We ran Boltzmann equation in r2SCAN on BeRh₂O₄ (space group #227) (temperature: 300) and found that its κl,avg (300 K, phonon BTE, r2SCAN) is 33.95 W m-1 K-1, its lattice thermal conductivity along the least conductive direction at 300 K (r2SCAN) is 33.90 W m-1 K-1, its κph anisotropy ratio (max/min, 300 K, r2SCAN-BTE) is 1.00, its average phonon linewidth-to-frequency ratio at 300 K from the Boltzmann transport equation with r2SCAN is 0.6 % and its wave-like tunneling fraction of the lattice thermal conductivity at 300 K from the Boltzmann transport equation with r2SCAN is 2 %.

When langasite-type Ba₃Ga₃NbSi₂O₁₄ is calculated with r²SCAN, the density ρ is 5.03 g/cm³, the energy above the convex hull of competing phases is -14 meV atom⁻¹ and the cohesive energy Ec is 5.93 eV per atom.

When Ti₂Mn₃PtC (space group #123) is calculated with r²SCAN, the formation energy per atom is 0.07 eV per atom.

When Ag₂InGaS₄ (space group #82) (temperature: 300) is calculated with Boltzmann equation in PET-MAD, on a structure that the potential relaxed and DFT didn't, the mean LTC at 300 K (phonon Boltzmann equation, machine-learned force field) is 0.68 W m-1 K-1, the largest eigenvalue of the κl tensor at 300 K (MLIP + BTE) is 0.70 W m-1 K-1, the lowest directional lattice thermal conductivity at 300 K from the Boltzmann transport equation with a machine-learning interatomic potential is 0.65 W m-1 K-1, the lattice thermal conductivity anisotropy ratio κ_max/κ_min at 300 K (BTE, machine-learned potential) is 1.08, the mean lattice contribution to the thermal conductivity at 300 K with all elements monoisotopic (Boltzmann equation, machine-learnt potential) is 0.69 W m-1 K-1 and the mean frequency-normalised phonon linewidth at 300 K from MLIP-based Boltzmann transport is 4.2 %.